First-principles data

[DLPNO-CCSD(T)/CBS//B3LYP-D4 plus ωB97M-V/SMD solvation] silicon–nitrogen bond rupture in a cluster model of polysilazane or hydrogen-rich nitride, SiH2(NH2)-NHSiH3, on reaction with the OH⁻ anion in aqueous media, 3 further explicit waters, etchant at 1 mol/L, associative path (remark: this method missed its lab check): relative Gibbs energy of the pre-reactive complex (25 °C, separated reactants as zero) = 34.9 kJ mol⁻¹, first transition-state free energy with respect to infinitely separated reactants (silicon–oxygen bond formation and hydrogen transfer, 25 °C) = 56.3 kJ mol⁻¹, ΔG(INT) vs. separated reactants (adduct, 25 °C) = 12.4 kJ mol⁻¹, free energy of the second transition state (Si–N bond breaking and 2 hydrogen transfers) with respect to the isolated reactants at 25 °C = 50.8 kJ mol⁻¹, relative Gibbs energy of the post-reaction complex (25 °C, separated reactants as zero) = -28.2 kJ mol⁻¹
[ωB97M-V/SMD//B3LYP-D4] NH3-promoted aqueous-phase hydrolysis of the Si-O linkage in the Si(OSiH3)2(OH)-OSiH3 cluster representing SiO2, 3 further explicit waters, etchant at 1 mol/L, associative path (remark: this method missed its lab check): relative Gibbs energy of the pre-reactive complex (25 °C, separated reactants as zero) = 16.3 kJ mol⁻¹, first transition-state free energy with respect to infinitely separated reactants (silicon–oxygen bond formation and hydrogen transfer, 25 °C) = 57.0 kJ mol⁻¹, ΔG(INT) vs. separated reactants (adduct, 25 °C) = 34.7 kJ mol⁻¹, G(TS2) − G(separated reactants) for the Si–O bond-breaking step at 25 °C = 58.6 kJ mol⁻¹, relative Gibbs energy of the post-reaction complex (25 °C, separated reactants as zero) = 23.6 kJ mol⁻¹
[r²SCAN-D4/SMD//B3LYP-D4] the aqueous cleavage of the Al-O bond of [Al(OH)3-OSi(OH)3]⁻ (a cluster model of a silicate of Al) by H2O2 (keeping its O-O bond), 3 further explicit waters, etchant at 1 mol/L, a path on which the metal first binds the new group (remark: this method missed its lab check; includes the metal's uptake of water; the metal may hold too few waters; forms with a further bridge, which can be much lower, were left out): relative Gibbs energy of the pre-reactive complex (25 °C, separated reactants as zero) = -14.4 kJ mol⁻¹, ΔG(separated reactants → TS1) for Al-O formation with 3 H transfers at 25 °C = 43.0 kJ mol⁻¹, relative Gibbs energy of intermediate 1 (bond intact, new group other than H2O on the metal center, 25 °C, separated reactants = 0) = -4.4 kJ mol⁻¹, Gibbs free energy change from the isolated reactants to the second transition state (involving 2 H transfers) at 25 °C = 43.5 kJ mol⁻¹, relative Gibbs energy ΔG of INT2 (bond uncleaved, incoming non-water group bound to the metal, 25 °C, separated reactants as zero) = 35.6 kJ mol⁻¹, relative Gibbs energy of the post-reaction complex (25 °C, separated reactants as zero) = 14.9 kJ mol⁻¹
[PBE0-D3(BJ)/SMD//B3LYP-D4] aqueous Ge(SiH3)(OH)2-SiH3 + H3PO4 reaction (Ge–Si cleavage, SiGe cluster model), 3 further explicit waters, etchant at 1 mol/L, direct path with no adduct (remark: this method missed its lab check): relative Gibbs energy of the pre-reactive complex (25 °C, separated reactants as zero) = 6.1 kJ mol⁻¹, Gibbs free energy of the intermediate (bond cleaved, new group on the central atom) relative to the separated reactants at 25 °C = 141.8 kJ mol⁻¹, Gibbs free energy change from the isolated reactants to the second transition state (involving 2 H transfers) at 25 °C = 144.2 kJ mol⁻¹, relative Gibbs energy of the post-reaction complex (25 °C, separated reactants as zero) = -1.5 kJ mol⁻¹